Calculated properties

Crystal & Symmetry & System & Method & Remark & Result \\
\hline
tetragonal GeO$_{2}$ & - & H in an interstitial position (H$_\text{i}$) & r2SCAN with HSE06 band edges & - & transition level above valence band (+1/0) 3.71 eV; transition level below conduction band (+1/0) 0.02 eV \\
orthorhombic Y$_{3}$O$_{4}$Br & Cmcm & Se replacing Br (Se$_\text{Br}$) & DD-RSH-CAM & - & transition level above valence band (+1/0) 1.44 eV; transition level below conduction band (+1/0) 5.75 eV; transition level above valence band (0/-1) 2.93 eV; transition level below conduction band (0/-1) 4.26 eV \\
orthorhombic Mg$_{2}$HgS$_{3}$ & Fdd2 & S-site vacancy (V$_\text{S}$), at (0.01, 0.08, 0.88) on the 16b Wyckoff position & r2SCAN with HSE06 band edges & further charges may be stable & transition level above valence band (+2/0) 1.35 eV; transition level below conduction band (+2/0) 1.40 eV; transition level above valence band (0/-2) 2.58 eV; transition level below conduction band (0/-2) 0.17 eV \\
orthorhombic MgTe$_{2}$O$_{5}$ & Pbcn & F replacing O (F$_\text{O}$), on the 8d position, fractional coordinates 0.19, 0.21, 0.18 & r2SCAN with HSE06 band edges & - & transition level above valence band (+1/-1) 1.94 eV; transition level below conduction band (+1/-1) 1.42 eV \\
clinopyroxene ZnSiO$_{3}$ & - & H in an interstitial position (H$_\text{i}$) & HSE06 hybrid DFT & - & transition level above valence band (+1/-1) 4.44 eV; transition level below conduction band (+1/-1) 1.10 eV \\
tetragonal BeZnSi$_{2}$P$_{4}$ & I-4 & Al replacing Be (Al$_\text{Be}$) & DD-RSH-CAM & - & transition level above valence band (+1/0) 1.96 eV; transition level below conduction band (+1/0) 0.05 eV \\
half-Heusler ScPtSb & F-43m & Te replacing Sb (Te$_\text{Sb}$) & DD-RSH-CAM & further charges may be stable & transition level above valence band (+1/0) 0.71 eV; transition level below conduction band (+1/0) 0.04 eV \\
monoclinic Cu$_{2}$Al$_{2}$Te$_{3}$S & C2 & F replacing S (F$_\text{S}$) & HSE06 hybrid DFT & - & transition level above valence band (+1/-1) 1.22 eV; transition level below conduction band (+1/-1) 0.84 eV \\
cubic Y$_{3}$Cu$_{3}$Sb$_{4}$ & I-43d & interstitial Cu (Cu$_\text{i}$) & r2SCAN with HSE06 band edges & - & transition level above valence band (+1/0) 0.62 eV; transition level below conduction band (+1/0) 0.01 eV \\
trigonal CsScMo$_{2}$O$_{8}$ & P-3m1 & interstitial O (O$_\text{i}$) & DD-RSH-CAM & - & transition level above valence band (+2/+1) 1.95 eV; transition level below conduction band (+2/+1) 5.66 eV; transition level above valence band (+1/0) 3.10 eV; transition level below conduction band (+1/0) 4.51 eV; transition level above valence band (0/-1) 5.25 eV; transition level below conduction band (0/-1) 2.37 eV \\
monoclinic AgCdInS$_{3}$ & Cm & Y replacing Cd (Y$_\text{Cd}$) & r2SCAN+rVV10 with HSE06 band edges & - & transition level above valence band (+1/0) 1.23 eV; transition level below conduction band (+1/0) 0.02 eV \\
Ag$_{2}$HgS$_{2}$SnTe$_{2}$ & C2 & substitutional N on the S site & r2SCAN+rVV10 with HSE06 band edges & - & transition level above valence band (0/-1) 0.11 eV; transition level below conduction band (0/-1) 0.54 eV \\
tetragonal Zn$_{2}$SeS & P-4m2 & F replacing Se (F$_\text{Se}$) & r2SCAN with HSE06 band edges & - & transition level above valence band (+1/-1) 2.00 eV; transition level below conduction band (+1/-1) 0.75 eV \\
monoclinic InGaZnO$_{4}$ & P2/m & F–Li complex (F$_\text{i}$–Li$_\text{Zn}$), alloy with ordered site occupancy & r2SCAN meta-GGA & Li_Zn–F_i(0) can rearrange into a lower defect; Li_Zn–F_i can rearrange into a lower defect & transition level above valence band (0/-1) 0.23 eV \\
YPS & Pnma & F on S's site, site 4c at 0.01 0.25 0.32 & r2SCAN with HSE06 band edges & - & transition level above valence band (+1/0) 0.89 eV; transition level below conduction band (+1/0) 0.02 eV \\
LiBO2 & I-42d & interstitial H & HSE06 hybrid DFT & - & transition level above valence band (+1/-1) 5.17 eV; transition level below conduction band (+1/-1) 4.05 eV \\
KCu4AsS4 & P21 & Ba on K's site & r2SCAN with HSE06 band edges & further charges may be stable & transition level above valence band (+1/-1) 1.69 eV; transition level below conduction band (+1/-1) 0.55 eV \\
monoclinic K$_{2}$AgAs$_{3}$Se$_{6}$ & P2$_{1}$/c & Ag-site vacancy (V$_\text{Ag}$) & DD-RSH-CAM & further charges may be stable & transition level above valence band (0/-1) 0.74 eV; transition level below conduction band (0/-1) 1.82 eV \\
orthorhombic Sr$_{2}$GeO$_{4}$ & Pna2$_{1}$ & interstitial Ge (Ge$_\text{i}$) & r2SCAN with HSE06 band edges & further charges may be stable & transition level above valence band (+4/+2) 2.00 eV; transition level below conduction band (+4/+2) 3.47 eV; transition level above valence band (+2/0) 3.33 eV; transition level below conduction band (+2/0) 2.14 eV \\
cubic DyPtSb & F-43m & Se replacing Sb (Se$_\text{Sb}$) & HSE06 hybrid DFT & 4f levels left out & transition level above valence band (+1/0) 0.77 eV; transition level below conduction band (+1/0) 0.00 eV \\
Mg3WO6 & R-3 & Mn on Mg's site & HSE06 hybrid DFT & - & transition level above valence band (+2/+1) 1.60 eV; transition level below conduction band (+2/+1) 3.21 eV; transition level above valence band (+1/0) 2.36 eV; transition level below conduction band (+1/0) 2.44 eV \\
monoclinic CuCdGaS$_{3}$ & Cm & Cd antisite on the Cu site (Cd$_\text{Cu}$) & r2SCAN with HSE06 band edges & - & transition level above valence band (+1/0) 1.39 eV; transition level below conduction band (+1/0) 0.02 eV \\
bixbyite In2O3 & Ia-3 & Mg on In's site next to a vacancy of In & r2SCAN meta-GGA & - & transition level above valence band (0/-1) 0.85 eV; transition level above valence band (-1/-3) 1.72 eV \\
rhombohedral MgCN$_{2}$ & R-3m & Cu replacing Mg (Cu$_\text{Mg}$) & r2SCAN with HSE06 band edges & - & transition level above valence band (+1/0) 0.72 eV; transition level below conduction band (+1/0) 4.36 eV; transition level above valence band (0/-1) 2.28 eV; transition level below conduction band (0/-1) 2.81 eV; transition level above valence band (-1/-3) 4.59 eV; transition level below conduction band (-1/-3) 0.49 eV \\